DFT results

| crystal | case | theory | remark | maximum argon penetration past the outermost surface atom (negative if short of it) [Å] | projectile–C distance of closest approach [Å] | max. recoil energy (target C atoms) [eV] |
|---|---|---|---|---|---|---|
| (0001) graphite surface | one impact of a neutral 14 eV Ar atom, incident at 60° from the normal, on a line that passes 1.38 Å from C at the top and 1.31 Å from C at the top, slab at 0 K | r²SCAN molecular dynamics | one trajectory, not a mean | -1.91 | 2.18 | 0.65 |